Simulation summary

## the gas-phase dissociative ionization e⁻ + Sn(NEtMe) → Sn + NEtMe⁺ (rearranged) + 2 e⁻
r²SCAN-D4//ωB97X-D3(BJ) results
remark: not checked against measurements; an atom's spin-orbit lowering may be too small
0 K thermochemical limit for the reaction: 7.77 eV

## the gas-phase dissociative electron attachment e⁻ + S2 → S⁻ + S, parent molecule: disulfur
B2GP-PLYP-D3(BJ)//ωB97X-D3(BJ) results
remark: not checked against measurements
0 K thermochemical limit for the reaction: 2.35 eV

## Cl⁻ production by DEA to gas-phase GaCl2(NH3) with GaCl(NH3) as the neutral fragment
r²SCAN-D4//ωB97X-D3(BJ) results
remark: not checked against measurements
0 K thermochemical limit for the reaction: -0.79 eV

## gas-phase dissociative ionization e⁻ + TiMe3 → TiMe2⁺ + CH3 + 2 e⁻
CCSD(T)//ωB97X-D3(BJ) results
remark: not checked against measurements
0 K thermochemical limit for the reaction: 9.59 eV